{"compound": "PdSeS", "space_group": "P21/c", "method": "rVV10", "remark": "without LO-TO splitting", "highest zone-center phonon [cm-1]": 400}
{"compound": "ScGa2BP4", "space_group": "Pm, no. 6", "system": "at 4 GPa", "method": "GGA-PBE", "electron effective mass [m_e]": 0.51}
{"compound": "Y3GeN3O2", "space_group": "Fmm2", "method": "CHGNet 0.3.0 (machine-learned potential)", "volume [Å³/atom]": 13.2}
{"compound": "SiGe", "space_group": "P63/mmc, no. 194", "method": "MACE-MPA-0 (machine-learned potential)", "bulk modulus [GPa]": 77}
{"compound": "Ba2BiTaO6", "space_group": "R-3, no. 148", "system": "-1% biaxial strain in the (0001) plane", "method": "PET-OMAD-S (machine-learned potential)", "energy relative to the unstrained cell [meV/atom]": 2.150, "mean in-plane stress, positive in tension [GPa]": -2.191}
{"compound": "Sr2TiMnO6", "space_group": "P4/mmm, no. 123", "method": "GGA-PBEsol", "remark": "not the ground state", "volume [Å³/atom]": 11.3}
{"compound": "WPtS2Se2", "space_group": "C2/m, no. 12", "method": "rVV10", "volume [Å³/atom]": 21.3}
{"compound": "CaCu5", "space_group": "P6/mmm", "method": "GGA-PBEsol", "lattice constant a [Å]": 5.010, "lattice constant c [Å]": 3.980, "density [g/cm³]": 6.867, "mean distance to the nearest neighbour [Å]": 2.532, "shortest distance from Cu to its first shell of neighbours [Å]": 2.460, "longest distance from Cu to its first shell of neighbours [Å]": 2.505, "observed": "a = 5.1, c = 4.1 Å (CaCu5 type)"}
{"compound": "Pt3SSe5", "system": "2D sheet, on the lattice of Sn3SSe5", "method": "HSE06", "remark": "doubtful", "ionization potential [eV]": 6.33}
{"compound": "YSc2GaN4", "space_group": "P1, no. 1", "method": "GGA-PBEsol", "hole mass (harmonic mean over directions) [m_e]": 0.404}
{"compound": "titanium monosilicide (TiSi)", "space_group": "Cmmm, no. 65", "method": "GGA-PBE", "volume [Å³/atom]": 14.6}
{"compound": "gamma-MoC", "space_group": "P-6m2", "method": "GGA-PBEsol", "density of states within about 0.2 eV of the Fermi level [states/eV per atom]": 0.211, "mean Fermi velocity [10⁵ m/s]": 5.666, "shear modulus (Hill average) [GPa]": 259.7, "Young's modulus (Hill average) [GPa]": 632.5, "elastic constant C11 [GPa]": 659.6, "elastic constant C12 [GPa]": 224.7}
{"compound": "rock-salt cesium chloride", "space_group": "Fm-3m, no. 225", "method": "r²SCAN", "lattice constant a [Å]": 7.003, "density [g/cm³]": 3.256, "mean distance to the nearest neighbour [Å]": 3.501, "observed": "a = 7.1 Å (rock-salt, high-temperature phase, above 445 C), density = 3.23 g/cm³ (halite type, high-temperature phase)"}
{"compound": "calcium selenogallate (CaGa2Se4)", "space_group": "I-4, no. 82", "method": "PW91", "remark": "without LO-TO splitting", "highest zone-center phonon [cm-1]": 255}
{"compound": "Mn2SiO4", "space_group": "Fd-3m", "method": "AM05", "remark": "not the ground state; doubtful", "density of states within about 0.4 eV of the Fermi level [states/eV per atom]": 0.245, "spin polarisation near the Fermi level [%]": 46.15}
{"compound": "MnFeCo6", "space_group": "P4/mmm, no. 123", "method": "MEAM (force field)", "remark": "without LO-TO splitting", "highest zone-center phonon [cm-1]": 293}
{"compound": "Ge2SeTe", "space_group": "P4/mmm, no. 123", "method": "GGA-PBEsol", "volume [Å³/atom]": 23.6}
{"compound": "In4Se3S", "space_group": "P3m1", "system": "-0.5% uniaxial strain along [1-100]", "method": "LDA", "theoretical smallest direct gap [eV]": 0.198}
{"compound": "Ta2W3Ge5Si5", "space_group": "Cm", "system": "-1.2% uniaxial strain along [010]", "method": "GGA-PBEsol", "volume [Å³/atom]": 14.4}
{"compound": "Ti2Ag", "space_group": "I4/mmm, no. 139", "system": "on the lattice of Zr2Ag", "method": "r²SCAN", "remark": "doubtful", "density of states within about 0.2 eV of the Fermi level [states/eV per atom]": 0.612}
{"compound": "In2GaAlN4", "space_group": "Pm, no. 6", "system": "+3.6% shear strain between [001] and [010]", "method": "GGA-PBE", "mean distance to the nearest neighbour [Å]": 1.988, "shortest distance from N to its first shell of neighbours [Å]": 1.900, "longest distance from N to its first shell of neighbours [Å]": 2.206}
{"compound": "WMoN3F3", "space_group": "Cm", "system": "-1.2% biaxial strain in the (100) plane", "method": "GGA-PBEsol", "volume [Å³/atom]": 15.0}
{"compound": "Ge9Si", "space_group": "R3m, no. 160", "method": "PBE+D3(BJ)", "remark": "doubtful: it includes the strain energy of another functional's geometry", "formation energy [eV/atom]": 0.02}
{"compound": "Pt3Zn3Al2", "space_group": "R3m, no. 160", "method": "GGA-PBEsol", "density [g/cm³]": 10.92, "mean distance to the nearest neighbour [Å]": 2.488, "lattice constant a [Å]": 4.125, "lattice constant c [Å]": 25.85, "mean distance from the Al site to its first shell of neighbours [Å]": 2.670}